{"compound": "ZrGa₂In", "space_group": "P4/mmm", "method": "r2SCAN", "c-axis resistivity–mean free path product [10⁻¹⁶ Ω m²]": 11.19}
{"compound": "Ni3InSi2", "space_group": "P6/mmm", "method": "r2SCAN", "c-axis resistivity–mean free path product [10⁻¹⁶ Ω m²]": 8.634}
{"compound": "Hf₂Pd", "space_group": "I4/mcm", "method": "r2SCAN", "c-axis resistivity–mean free path product [10⁻¹⁶ Ω m²]": 22.11}
{"compound": "SrLaAg2Ga2", "space_group": "P-3m1", "method": "r2SCAN", "c-axis resistivity–mean free path product [10⁻¹⁶ Ω m²]": 15.13}
{"compound": "Ta₂Ge", "space_group": "I4/mcm", "method": "r2SCAN", "c-axis resistivity–mean free path product [10⁻¹⁶ Ω m²]": 10.66}
{"compound": "Ta₂Mo₂GeSi", "space_group": "P4mm", "method": "r2SCAN", "c-axis resistivity–mean free path product [10⁻¹⁶ Ω m²]": 23.28}
{"compound": "SrAuZn₂Sn", "space_group": "I4mm", "method": "PBEsol", "c-axis resistivity–mean free path product [10⁻¹⁶ Ω m²]": 13.32}
{"compound": "BaMgAgGe₂", "space_group": "I4̄m2", "method": "r2SCAN", "c-axis resistivity–mean free path product [10⁻¹⁶ Ω m²]": 24.79}
{"compound": "MgCd", "space_group": "P4/mmm", "system": "keeping the PdCd lattice", "method": "r2SCAN", "c-axis resistivity–mean free path product [10⁻¹⁶ Ω m²]": 7.856}
{"compound": "PdZn5", "space_group": "P-62m", "method": "r2SCAN", "c-axis resistivity–mean free path product [10⁻¹⁶ Ω m²]": 8.343}
{"compound": "ScTaAg", "space_group": "P4/nmm", "method": "r2SCAN", "c-axis resistivity–mean free path product [10⁻¹⁶ Ω m²]": 21.20}
{"compound": "LuO", "space_group": "P6₃/mmc", "system": "keeping the ScO lattice", "method": "r2SCAN", "c-axis resistivity–mean free path product [10⁻¹⁶ Ω m²]": 5.996}
{"compound": "Ti2N", "space_group": "P-3m1", "system": "on the lattice of Hf2N", "method": "PBEsol", "remark": "doubtful: a control may not isolate what it is meant to, or may not be quite as described", "c-axis resistivity–mean free path product [10⁻¹⁶ Ω m²]": 10.30}
{"compound": "Cd₃Sb₂", "space_group": "P3̄m1", "method": "r2SCAN", "c-axis resistivity–mean free path product [10⁻¹⁶ Ω m²]": 37.97}
{"compound": "V2PdGa", "space_group": "P4/mmm", "method": "PBEsol", "c-axis resistivity–mean free path product [10⁻¹⁶ Ω m²]": 12.15}
{"compound": "Sc₂PN", "space_group": "R3̄m", "method": "r2SCAN", "c-axis resistivity–mean free path product [10⁻¹⁶ Ω m²]": 46.56}
{"compound": "WMo₂", "space_group": "P4/mmm", "system": "keeping the TaMo₂ lattice", "method": "r2SCAN", "c-axis resistivity–mean free path product [10⁻¹⁶ Ω m²]": 7.444}
{"compound": "SrRh₃Sn₂", "space_group": "P6mm", "method": "PBEsol", "c-axis resistivity–mean free path product [10⁻¹⁶ Ω m²]": 7.695, "isotropic Poisson ratio (VRH)": 0.272, "longitudinal wave velocity of the polycrystalline aggregate [km s⁻¹]": 4.774, "vt (polycrystal) [km s⁻¹]": 2.671, "ΘD (elastic) [K]": 326.1}
{"compound": "ScHf3Nb2", "space_group": "P-62m", "method": "r2SCAN", "c-axis resistivity–mean free path product [10⁻¹⁶ Ω m²]": 14.25}
{"compound": "BaCu₂BP", "space_group": "I4mm", "system": "keeping the BaIr₂BP lattice", "method": "PBEsol", "c-axis resistivity–mean free path product [10⁻¹⁶ Ω m²]": 34.67}
{"compound": "TaNi₂Cu", "space_group": "I4̄m2", "method": "r2SCAN", "c-axis resistivity–mean free path product [10⁻¹⁶ Ω m²]": 32.54}
{"compound": "SrLuZn2Si2", "space_group": "P-3m1", "system": "on the lattice of SrLaZn2Si2", "method": "PBEsol", "c-axis resistivity–mean free path product [10⁻¹⁶ Ω m²]": 63.93}
{"compound": "Ta₄GeSi", "space_group": "I422", "system": "keeping the Hf₄GeSi lattice", "method": "r2SCAN", "c-axis resistivity–mean free path product [10⁻¹⁶ Ω m²]": 12.86}
{"compound": "CaAgCu", "space_group": "P4/nmm", "method": "r2SCAN", "c-axis resistivity–mean free path product [10⁻¹⁶ Ω m²]": 39.99}